Computed values

the gas-phase reaction Sc(Me-amd)3 → Sc(CH3NC(CH2)NCH3)(Me-amd) + HMe-amd, HMe-amd: N,N'-dimethylacetamidine, Me-amd: N,N'-dimethylacetamidinate
functional: rev-vdW-DF2//PBE0-D3(BJ)
remark: not checked against measurements
heat of reaction, ΔH, at 298 K: 248.5 kJ/mol